Simulation summary

* a-InGaZnO<sub>4</sub> cooled at a rate of 270 × 10¹² K/s, H atom (neighbours Ga at 1.54 Å (which has 3 O); nearest O at 2.70 and 2.80 Å) at an O vacancy holding one H (charge -1; as H on metal; the missing O was bonded to 2 In and 1 Ga; nearest metals In at 1.8 Å, Ga at 2.1 Å, In at 2.4 Å, In at 3.5 Å and Ga at 3.5 Å): r²SCAN (remark: such values missed their lab check, which had only other elements; a learned potential made the glass; it may ionize in a larger cell; metals trap two of the electrons, and in HSE06 such forms are almost never as stable as charge +1) NQCC C_Q for ²H 0.080 MHz, EFG asymmetry parameter η 0.01
* amorphous In-Ga-Zn oxide (In:Ga:Zn = 2:1:1), H atom (neighbours In at 1.90 Å (which has 5 O), In at 1.98 Å (4 O); nearest O at 2.52 and 2.56 Å) at interstitial H (charge -1; as H on metal; nearest metals In at 1.9 Å, In at 2.0 Å, Ga at 3.2 Å, Ga at 3.3 Å and In at 3.3 Å): HSE06 on r2SCAN geometries (remark: such values missed their lab check, which had only other elements; a learned potential made the glass; usually not the lowest form at this charge; the sign means little, as η is near 1) NQCC C_Q for ²H 0.032 MHz, EFG asymmetry parameter η 0.97
* In<sub>2</sub>O<sub>3</sub> in the amorphous phase, H atom (neighbours In at 1.83 Å (which has 4 O), In at 2.20 Å (5 O); nearest O at 2.83 and 2.92 Å) at an O vacancy holding one H (charge +1; as H on metal; the missing O was bonded to 3 In; nearest metals In at 2.1 Å, In at 2.3 Å, In at 3.1 Å, In at 3.7 Å and In at 3.9 Å): HSE06 on r2SCAN geometries (remark: such values missed their lab check, which had only other elements; a learned potential made the glass; includes a lasting rearrangement of the glass) NQCC C_Q for ²H 0.041 MHz, EFG asymmetry parameter η 0.53
* amorphous 4:2:3 indium-gallium-zinc oxide, H atom (of a hydroxyl; nearest O at 0.971 and 2.50 Å; its O has Zn at 1.94 Å (which has 4 O), In at 2.15 Å (5 O)) at an O vacancy holding two H (charge +2; as one H on metal and a hydroxyl; the missing O was bonded to 1 In, 1 Ga and 2 Zn; nearest metals Ga at 1.8 Å, Zn at 2.1 Å, In at 2.5 Å, Zn at 2.9 Å and Zn at 3.5 Å): r²SCAN (remark: such values missed their lab check, which had only other elements; a learned potential made the glass) NQCC C_Q for ²H 0.290 MHz, EFG asymmetry parameter η 0.04
* amorphous In-Ga-Zn oxide (In:Ga:Zn = 2:1:2), H atom (neighbours Ga at 1.68 Å (which has 4 O), Zn at 1.94 Å (3 O), In at 2.36 Å (5 O); nearest O at 2.75 and 2.79 Å) at an O vacancy holding one H (charge +1; as H on metal; the missing O was bonded to 1 In, 1 Ga and 1 Zn; nearest metals Ga at 1.8 Å, Zn at 1.9 Å, In at 2.2 Å, In at 3.5 Å and Ga at 3.5 Å): LAK on r2SCAN geometries (remark: such values missed their lab check, which had only other elements; a learned potential made the glass) NQCC C_Q for ²H 0.060 MHz, EFG asymmetry parameter η 0.39
* amorphous 3:1:2 indium-gallium-zinc oxide, H atom (neighbours Ga at 1.55 Å (which has 3 O), In at 2.35 Å (5 O); nearest O at 2.57 and 2.70 Å) at an O vacancy holding one H (charge -1; as H on metal; the missing O was bonded to 2 In and 1 Ga; nearest metals Ga at 1.8 Å, In at 2.2 Å, In at 2.4 Å, Ga at 3.4 Å and Zn at 3.5 Å): HSE06 on r2SCAN geometries (remark: such values missed their lab check, which had only other elements; a learned potential made the glass; it may ionize in a larger cell; metals trap two of the electrons, and in HSE06 such forms are almost never as stable as charge +1) NQCC C_Q for ²H 0.088 MHz, EFG asymmetry parameter η 0.06
* amorphous In-Ga-Zn oxide (In:Ga:Zn = 3:1:1), H atom (of a hydroxyl; nearest O at 0.975 and 2.06 Å; its O has Zn at 2.12 Å (which has 4 O), In at 2.22 Å (6 O), In at 2.23 Å (5 O)) at interstitial H (charge +1; as a hydroxyl; nearest metals In at 2.5 Å, Zn at 2.6 Å, In at 2.8 Å, In at 2.8 Å and Zn at 2.8 Å): HSE06 on r2SCAN geometries (remark: such values missed their lab check, which had only other elements; a learned potential made the glass; includes a lasting rearrangement of the glass) NQCC C_Q for ²H 0.272 MHz, EFG asymmetry parameter η 0.03
* a-GaZnO (Ga:Zn = 1:2), H atom (of a hydroxyl; nearest O at 1.010 and 1.58 Å; its O has Ga at 1.85 Å (which has 4 O), Zn at 1.97 Å (4 O)) at interstitial H (charge -1; as a hydroxyl; nearest metals Zn at 2.4 Å, Ga at 2.4 Å, Zn at 2.4 Å, Zn at 2.7 Å and Zn at 2.7 Å): HSE06 on r2SCAN geometries (remark: such values missed their lab check, which had only other elements; a learned potential made the glass; metals trap two of the electrons, and in HSE06 such forms are almost never as stable as charge +1) NQCC C_Q for ²H 0.165 MHz, EFG asymmetry parameter η 0.10
* a-InGaO (In:Ga = 1:1), H atom (neighbours Ga at 1.58 Å (which has 3 O), In at 2.02 Å (5 O); nearest O at 2.51 and 2.64 Å) at an O vacancy holding one H (charge -1; as H on metal; the missing O was bonded to 3 In and 1 Ga; nearest metals In at 2.0 Å, Ga at 2.1 Å, In at 2.2 Å, In at 2.4 Å and Ga at 3.2 Å): HSE06 on r2SCAN geometries (remark: such values missed their lab check, which had only other elements; a learned potential made the glass; it may ionize in a larger cell; metals trap two of the electrons, and in HSE06 such forms are almost never as stable as charge +1) NQCC C_Q for ²H 0.096 MHz, EFG asymmetry parameter η 0.06
* a-GaZnO (Ga:Zn = 1:5), H atom (neighbours Zn at 1.81 Å (which has 3 O), Zn at 1.83 Å (2 O), Zn at 1.84 Å (3 O); nearest O at 2.83 and 2.91 Å) at an O vacancy holding one H (charge -1; as H on metal; the missing O was bonded to 4 Zn; nearest metals Zn at 1.8 Å, Zn at 1.8 Å, Zn at 2.2 Å, Zn at 2.7 Å and Zn at 3.3 Å): LAK on r2SCAN geometries (remark: such values missed their lab check, which had only other elements; a learned potential made the glass; metals trap two of the electrons, and in HSE06 such forms are almost never as stable as charge +1) NQCC C_Q for ²H -0.039 MHz, EFG asymmetry parameter η 0.15